Simulation summary

Crystal	Method	Newly formed Ga–O bond distance in product 1 [angstrom]	First-product Mayer bond order for the newly created Ga–O bond	Hirshfeld atomic charge of gallium in product 1 [e]	Length of the newly formed H–F bond in the second product [angstrom]	BO_Mayer(H–F) of the new bond in product 2
GaF$_{3}$ + CH$_{3}$C(O)OH → Ga(CH$_{3}$C(O)O)F$_{2}$ + HF (protonolysis, gas phase)	ωB97X-D3(BJ)	1.96	1.23	0.71	0.93	0.97